First-principles data

GGA-PBEsol predicts that the (0001) surface plane of Co2Mn (P-3m1) (17.8-Å-thick slab) (remark: doubtful) has an average nearest-neighbor distance of 2.383 Å, a separation of the film's two opposite outermost atomic planes of 15.69 Å and a shortest interatomic distance d_min of 2.357 Å.
PBE+D3(BJ) gives a nanosheet of bismuthinite (Bi2S3) (Pnma) (1-layer slab) an average nearest-neighbor distance of 2.656 Å, a thickness d from the bottommost to the topmost atom of 6.343 Å, an a of 4.014 Å and a cell length b of 8.962 Å.
GGA-PBEsol predicts that the (11-20) surface plane of CuPt-ordered Ga0.5Al0.5As (6.0-Å-thick slab) has an average nearest-neighbor distance of 2.442 Å, a separation of the film's two opposite outermost atomic planes of 4.478 Å and a shortest interatomic distance d_min of 2.425 Å.
GGA-PBEsol predicts that the (001) surface plane of rock-salt BaSe (Fm-3m) (6.6-Å-thick slab) has an average nearest-neighbor distance of 3.172 Å, a separation of the film's two opposite outermost atomic planes of 3.193 Å and a shortest interatomic distance d_min of 3.172 Å.
r2SCAN+D3(BJ) predicts that a nanosheet of rhombohedral Sb2Se3 (1-layer slab) has an average nearest-neighbor distance of 2.826 Å, a thickness d from the bottommost to the topmost atom of 6.864 Å and an a of 4.010 Å.
GGA-PBEsol gives a film with its surfaces parallel to the (0001) planes of Y (~11 Å thick, outermost Y replaced by Zr) an average nearest-neighbor distance of 3.184 Å, a thickness d from the bottommost to the topmost atom of 7.891 Å and a first-neighbor distance from a substitutional site to the film's host atoms of 3.184 Å.
GGA-PBEsol predicts that the (111) surface plane of AuCu3-type In3Sc (10.3-Å-thick slab) has an average nearest-neighbor distance of 3.069 Å, a separation of the film's two opposite outermost atomic planes of 8.122 Å and a shortest interatomic distance d_min of 3.017 Å.
GGA-PBE gives the (11-20) surface plane of Cd2Te3Zn (P3m1) (4.6-Å-thick slab) an average nearest-neighbor distance of 2.700 Å, a separation of the film's two opposite outermost atomic planes of 2.960 Å and a shortest interatomic distance d_min of 2.601 Å.
GGA-PBE gives the (001) surface of HfZr3O8 (Immm) (3.5 Å film) an average nearest-neighbor distance of 2.060 Å, a separation of the film's two opposite outermost atomic planes of 2.568 Å and a shortest interatomic distance d_min of 2.048 Å.
GGA-PBE predicts that the (11-20) surface of GaAlN2 (P3m1) (9.5 Å film) has an average nearest-neighbor distance of 1.875 Å, a separation of the film's two opposite outermost atomic planes of 8.056 Å and a shortest interatomic distance d_min of 1.802 Å.
DFT-LDA predicts that the (100) surface plane of NiRu (C2/m) (4.2-Å-thick slab) has an average nearest-neighbor distance of 2.476 Å, a separation of the film's two opposite outermost atomic planes of 2.046 Å and a shortest interatomic distance d_min of 2.450 Å.
GGA-PBEsol predicts that the (11-20) surface plane of CHfNZr (R3m) (8.1-Å-thick slab) has an average nearest-neighbor distance of 2.183 Å, a separation of the film's two opposite outermost atomic planes of 6.458 Å and a shortest interatomic distance d_min of 2.114 Å.